DFT results

alpha-PbO2-type GeO₂, [001], [010] shear strain component = +5.4%; TM (remark: doubtful: the cell isn't fully relaxed); energy relative to the unstrained cell 9.110 meV/atom; shear stress 6.509 GPa
tetragonal ordered Mg₀.₈Zn₀.₂O (#139), +2.4% equibiaxial strain in (001), other strain components zero; PET-OMat-S+D3(BJ) (machine-learned potential); energy relative to the unstrained cell 12.25 meV/atom; mean in-plane stress, positive in tension 8.012 GPa
tetragonal AgCuMgSnTe₄ (#82), -1% strain applied along the [001] axis; r2SCAN+D3(BJ)-ATM; energy relative to the unstrained cell 0.274 meV/atom; uniaxial stress, positive in tension -0.276 GPa
α-BeO, +2% strain along [112̄0], no Poisson relaxation; MACE-MPA-0 (machine-learned potential); energy relative to the unstrained cell 3.176 meV/atom; uniaxial stress, positive in tension 7.037 GPa
rhombohedral ordered AlP₀.₅As₀.₅ (#160), (0001) in-plane biaxial strain of +1.5%; r²SCAN; energy relative to the unstrained cell 5.543 meV/atom; mean in-plane stress, positive in tension 2.689 GPa
tetragonal Li₆S₂Se (#139), (001) in-plane biaxial strain of +0.75%; GGA-PBEsol; energy relative to the unstrained cell 0.492 meV/atom; mean in-plane stress, positive in tension 0.656 GPa
cubic Ca₂AuBi (#225), (001) in-plane biaxial strain of -0.75%; PET-OMat-S (machine-learned potential); energy relative to the unstrained cell 0.916 meV/atom; mean in-plane stress, positive in tension -0.700 GPa
hcp Co (P63/mmc), +2% uniaxial strain along [1-100], other dimensions held; EAM (force field); energy relative to the unstrained cell 4.077 meV/atom; uniaxial stress, positive in tension 5.695 GPa
Mg2CuAlSe4 (I-42m), +3% biaxial strain in the (100) plane, other dimensions held; r²SCAN; energy relative to the unstrained cell 16.02 meV/atom; mean in-plane stress, positive in tension 3.359 GPa
monoclinic In₂Si₂O₇ (#12), -2% strain applied along the [001] axis; optB86b-vdW; energy relative to the unstrained cell 2.207 meV/atom; uniaxial stress, positive in tension -2.713 GPa
tetragonal ordered InAs₀.₅P₀.₂₅Sb₀.₂₅ (#82), (001) in-plane biaxial strain of +1%; GGA-PBEsol; energy relative to the unstrained cell 1.203 meV/atom; mean in-plane stress, positive in tension 0.669 GPa
zinc-blende AlAs, -1.5% strain applied along the [110] axis; r²SCAN; energy relative to the unstrained cell 1.945 meV/atom; uniaxial stress, positive in tension -1.830 GPa